Computed values

Crystal & Space group & System & Method & Remark & Result \\
\hline
CH3|Ge1Si1|H at +0.9% strain with 16.5×10¹² holes per cm² & - & - & r2SCAN & - & Stark shift ΔE$_{g}$ 21 meV \\
trigonal LiBiMgCl$_{6}$ & No. 149 & (0001) surface, against: GaAs & r2SCAN+rVV10 & - & ionisation energy I at the semilocal level 7.89 eV; electron affinity E$_{ea}$ calculated with a semilocal XC functional 3.84 eV \\
HgVO3 & P-1 & (01-1) surface, atoms: as cut & r2SCAN+rVV10 & - & ionisation energy I at the semilocal level 8.28 eV; electron affinity E$_{ea}$ calculated with a semilocal XC functional 6.22 eV \\
Pb dissolved in Ag at 500°C under −1.5 GPa & - & - & PBEsol & positive pressure is hydrostatic tension & solute–vacancy exchange barrier 0.341 eV; jump-rate prefactor 1.63 THz \\